Computed values

r2SCAN meta-GGA run on Sr5Al2Sn7 [C2/m, #12] finished: ρλ along the worst axis = 86.4 ×10⁻¹⁶ Ω m²
r2SCAN meta-GGA run on LaCuAl4 [Cmcm, #63] finished: ρλ along the worst axis = 24.9 ×10⁻¹⁶ Ω m²
r2SCAN meta-GGA run on CuSbF6 [P-31c, #163] finished: ρλ along the worst axis = 337 ×10⁻¹⁶ Ω m²
r²SCAN+U run on MnPtIrO6 [P-31c] finished: ρλ along the worst axis = 92.8 ×10⁻¹⁶ Ω m², degree of spin polarization of the current = 100 %
r2SCAN meta-GGA run on Ni5GaP [P4/mmm, #123] finished: ρλ along the worst axis = 37.3 ×10⁻¹⁶ Ω m²
r2SCAN meta-GGA run on LaCu2Sn [Pmmn, #59] finished: ρλ along the worst axis = 29.3 ×10⁻¹⁶ Ω m²
r2SCAN meta-GGA run on Ba4IrSn [C2/c, #15] finished: ρλ along the worst axis = 93.8 ×10⁻¹⁶ Ω m², degree of spin polarization of the current = 13 %
r2SCAN meta-GGA run on V6PtGa5 [Immm, #71] finished: ρλ along the worst axis = 25.7 ×10⁻¹⁶ Ω m²